DFT results

| Crystal | Symmetry | Functional | Calculated band gap [eV] | measured |
|---|---|---|---|---|
| YWB4 | P6/mmm | r²SCAN | 0.0 | - |
| BaCaTaN3 | P2_1 | HSE | 3.5 | - |
| K4CdBi2 | R-3m | HSE | 0.9 | - |
| NaLa2BiTeSe | P-3m1 | HSE | 0.7 | - |
| rutile SnO2 | - | HSE | 2.8 | band gap = 3.6 eV (n-type) |
| Si13F42 | Pm | HSE | 3.1 | - |
| AlAsTe | Pnma | HSE | 1.2 | - |
| RhNbO4 | I4_1md | r²SCAN | 1.2 | - |
| VB2O4 | C2/c | r²SCAN+U | 3.7 | - |
| Tl2Ta3NbO11 | C222_1 | r²SCAN | 2.0 | - |
| Hf3SiO8 | I-42m | HSE | 6.3 | - |
| CsLuGeO4 | Pna21 | r²SCANh | 5.1 | - |